Calculated properties

| compound | space group | functional | result |
|---|---|---|---|
| MgNiC2O6 | R-3 | PBEsol+DMFT | largest lasting moment of a d shell in the paramagnet 1.874 μB; largest instantaneous moment of a d shell 1.907 μB |
| Hf3NbCN3 | Amm2 | HSE | formation energy -1.5 eV/atom |